Computed values

GaBN2 (P3m1) by MACE-MPA-0 (machine-learned potential) => formation energy -0.4 eV per atom